Within AM05, titanium (Ti) (space group Im-3m) is found to have a density of electronic states g(E) within roughly 0.2 eV on either side of the Fermi level of 2.171 states/eV per atom and an average Fermi velocity of 3.095 10⁵ m/s.
Within DFT-PBEsol, cubic barium chloride (space group Fm-3m) (+1.5% uniaxial strain along [001]) is found to have a directionally averaged hole effective mass (harmonic mean) of 1.120 m_e, an energy relative to the unstrained structure of 0.823 meV atom⁻¹ and a uniaxial normal stress (compression negative) of 0.650 GPa.
Within PET-OMat-S (machine-learned potential), C6Si5Ta (space group P31m) is found to have a cell volume per atom of 11.1 Å³/atom.
Al3Pd5 (space group Pbam) (+1.5% biaxial strain in the (010) plane) was studied in DFT-PBEsol, where its longest Pd bond length in the first coordination shell equals 2.976 Å and its strain component in the direction normal to (010) equals -1.442 %.
As measured, SiC (4H, P63mc) has a hole mass of 1 m_e (300 K). Within rev-vdW-DF2, silicon carbide (SiC) (space group P63/mmc) is found to have a directionally averaged hole effective mass (harmonic mean) of 0.530 m_e.
Within PET-OMat-S (machine-learned potential), As2In5P3 (space group R3m) is found to have an isotropic shear modulus μ (Hill approximation) of 28.95 GPa, a Hill-averaged Young's modulus of 73.58 GPa, a C11 of 97.70 GPa, a C12 of 34.62 GPa, a C13 of 27.65 GPa and a C33 of 105.8 GPa.
In the lab, unstrained Sb2Se3 (Pnma) shows an electron mass of 2.2 m_e. Within PBE+D3(BJ), antimony selenide (Sb2Se3) (space group Pnma) (+1% uniaxial strain along [010]) (remark: doubtful) is found to have a m_e* of 0.16 m_e.
Within MACE-MPA-0 (machine-learned potential), indium(I) bromide (InBr) (space group Cmcm) (remark: without LO-TO splitting) is found to have a top zone-centre optical mode of 83 cm⁻¹.
Within DFT-PBE, Al2Cu4Pt (space group R3m) (-0.8% uniaxial strain along [0001]) is found to have a density of electronic states g(E) within roughly 0.2 eV on either side of the Fermi level of 0.330 states/eV per atom, an energy relative to the unstrained structure of 0.472 meV atom⁻¹ and a uniaxial normal stress (compression negative) of -1.556 GPa.
L12 GeNi3 was studied in PET-OMat-S (machine-learned potential), where its compression modulus equals 190 GPa.
Experimentally, unstrained GeTe (rhombohedral, R3m) has a highest zone-centre phonon of 122 cm⁻¹ (A1 mode, Raman). Within MACE-MPA-0 (machine-learned potential), alpha-germanium telluride (space group R3m) (-2.4% biaxial strain in the (0001) plane, other dimensions held) (remark: without LO-TO splitting) is found to have a top zone-centre optical mode of 131 cm⁻¹.
CrMoN2 (space group Pmm2) was studied in MACE-MPA-0 (machine-learned potential) (remark: without LO-TO splitting), where its top zone-centre optical mode equals 536 cm⁻¹.
In experiments on unstrained CuCl (F-43m), the hole mass is 2 m_e (from emission band temperature shift, exciton-electron collision emission). wurtzite copper(I) chloride (+0.8% uniaxial strain along [1-100]) was studied in revPBE, where its directionally averaged hole effective mass (harmonic mean) equals 1.366 m_e, its energy relative to the unstrained structure equals 0.096 meV atom⁻¹ and its uniaxial normal stress (compression negative) equals 0.193 GPa.
AlGa3O6 (space group R3) (+1.2% uniaxial strain along [1-100]) was studied in DFT-PBEsol, where its lattice constant a equals 4.987 Å, its c-axis length equals 13.31 Å, its theoretical density equals 5.820 g/cm^3, its avg. NN distance r_NN equals 1.907 Å, its shortest Ga–X distance (X in the first shell) equals 1.917 Å and its longest Ga bond length in the first coordination shell equals 2.120 Å.
GeO8SiZn4 (space group P3m1) was studied in mBJ, where its m_e* equals 0.41 m_e.
Within DFT-PBEsol, Ac2GeZn (space group Fm-3m) is found to have a compression modulus of 52 GPa.
Within GLLB-SC, Cd3F8Zn (space group Cmmm) is found to have a m_e* of 0.52 m_e.
MnFe4Co2 (space group Fmm2) was studied in DFT (LDA), where its calculated E_g equals 0.00 eV.
Within PBE+U, Ca2MnP2O9 (space group C2/c) is found to have a highest spin magnetic moment among all atomic sites of 3.110 Bohr magnetons.
AlGaO3 (space group R3c) (+1.2% biaxial strain in the (0001) plane) was studied in DFT (LDA) (remark: without LO-TO splitting), where its top zone-centre optical mode equals 705 cm⁻¹.
Within HSE06@PBE, GeSi (space group Pmma) (-0.5% biaxial strain in the (001) plane) is found to have a calculated minimum direct energy gap of 1.183 eV.
Within DFT-PBE, CoFeNiPd (space group P4mm) (remark: doubtful) is found to have an average Fermi velocity of 2.545 10⁵ m/s.
Within DFT-PBE, AgB4C4Ga (space group P2/m) is found to have a cell volume per atom of 10.6 Å³/atom.
Within PBE0, AlGaP2 (space group Pmm2) (remark: doubtful: it includes the strain energy of another functional's geometry) is found to have a configurational energy relative to the ordered P-4m2 structure containing 22% unlike pairs of 0.816 meV atom⁻¹.